First-principles data

Within transition-state theory on rev-vdW-DF2//r2SCAN+rVV10, SiH3(NSi2H6) adsorbed on a full inhibitor layer of aniline (bound by aniline → C6H6N* + ½ H2; 4.5 per nm²), less one molecule per cell, on clean TiN(100) (1.78 nm² surface unit cell, gas-phase pressure of 10 Pa) (remark: not checked against measurements; with estimated vibrations) is found to have a lg θ$_{eq}$ for molecular adsorption at 250 °C, with no reactions considered of -5.8.

Within transition-state theory on rev-vdW-DF2//r2SCAN+rVV10, bis(ethylcyclopentadienyl)ruthenium adsorbed on a full inhibitor layer of (3-aminopropyl)triethoxysilane (bound by APTES → SiC9H22NO3* + H*; 1.7 per nm²), less one molecule per cell, on a-Si$_3$N$_4$ with 4.3 NH$_2$/nm² and 4.3 NH/nm² (1.16 nm² surface unit cell, gas-phase pressure of 10 Pa) (remark: not checked against measurements; one patch of a glass that a learned potential made; the slab has a lower form; with estimated vibrations) is found to have a lg θ$_{eq}$ for molecular adsorption at 250 °C, with no reactions considered of -4.9.

Within transition-state theory on rev-vdW-DF2//r2SCAN+rVV10, Mo(CO)6 adsorbed on a full inhibitor layer of (dimethylamino)dimethyl(octyl)silane (bound by SiMe2(nOct)(NMe2) + H* → SiC10H23* + C2H7N; 2.8 per nm²), less one molecule per cell, on a-SiO$_2$ slab with 4.1 surface OH per nm² (1.45 nm² surface unit cell, gas-phase pressure of 10 Pa) (remark: not checked against measurements; a better pose may have been missed; one patch of a glass that a learned potential made; the reference layer relaxed to a lower form; the slab has a lower form; with estimated vibrations) is found to have a lg θ$_{eq}$ for molecular adsorption at 250 °C, with no reactions considered of -8.9.

Tetrakis(dimethylamido)hafnium adsorbed on a full inhibitor layer of octylphosphonic acid (bound by OctPO3H2 + OH* → PC8H17O3* + H* + H2O; 5.0 per nm²) on amorphous HfO2 with 6.7 OH per nm² (1.19 nm² cell, gas at 10 Pa) was studied in transition-state theory on r2SCAN+rVV10 (remark: not checked against measurements; one patch of a glass that a learned potential made; the reference layer relaxed to a lower form; with estimated vibrations), where its lg θ$_{eq}$ for molecular adsorption at 250 °C, with no reactions considered equals -10.4.